Calculated properties

Hf4Al3 in P6/mmm, no. 191 was studied in PBEsol + SOC, where its plasma energy ħω_p equals 3.5 eV, its ⟨v_F²⟩^(1/2) equals 0.48 ×10⁶ m/s, its logarithmic average phonon frequency ω_log equals 15 meV, its λ-weighted rms phonon frequency √⟨ω²⟩ equals 18 meV, its λ⟨ω²⟩ equals 78 meV² and its phonon energy at 50% of the integrated e-ph coupling strength λ equals 14 meV.